Crystal	Space group	Case	Functional	Remark	Result
TaAl2B4	R-3m, no. 166	(0001)-oriented surface	r2SCAN	-	surface energy γ 1.1 J/m²
Ti2TaC2Sb2	R-3m, no. 166	-	r2SCAN	-	modulus of elasticity in shear 24.8 GPa; Young's modulus E 65.1 GPa
Sc4N3Br	R-3m, no. 166	-	r2SCAN	the magnetic order is undecided	net magnetic moment μ 0.1 μ_B/atom
GeSiO4	C2/c, no. 15	-	HSE06	-	net magnetic moment μ 0.0 μ_B/atom
RhIrPt	P4/nmm, no. 129	-	r2SCAN	-	bulk elastic modulus 308 GPa
Ti8C2N5	P41212, no. 92	(001)-oriented surface	r2SCAN	-	surface energy γ 1.8 J/m²
NaSi3BO8	P21, no. 4	-	HSE06	-	computed electronic band gap 7.4 eV
Rb2GdScO4	Pbcn, no. 60	-	r2SCAN+U ΔSCF, scaled to measurement	-	estimated position of the lowest-energy 4f–5d absorption of trivalent cerium 2.11 eV
Ta3Au	P4mm	(001) surface	r2SCAN	-	surface energy γ 1.7 J/m²
TaNb38O40	P4, no. 75	(110)-oriented surface	r2SCAN	-	surface energy γ 1.7 J/m²
Cs2CaCl4	Pbam	-	r2SCAN	-	density 2.95 g/cc; decomposition energy (negative if stable) 42 meV/atom; E_coh per atom 3.70 eV atom⁻¹
BiScS2	C2/c	neutral Bi vacancy, Bi-rich	r2SCAN+rVV10	-	defect formation enthalpy ΔHf 0.5 eV
MnFe3AuN4	R3m	-	r2SCAN	-	largest atomic magnetic moment 3.08 μB; net magnetization 0.00 T; abs(P(EF)) 0.00 %
NbRh3Pd2	R3m, no. 160	-	r2SCAN	-	modulus of elasticity in shear 104 GPa; Young's modulus E 272 GPa
RaBe2As2	I4/mmm, no. 139	-	HSE06	-	computed electronic band gap 0.9 eV
Mg24Ti5RuN24	P1, no. 1	-	r2SCANh	-	computed E_gap with SO coupling 1.32 eV; density 3.29 g/cc; decomposition energy (negative if stable) 60 meV/atom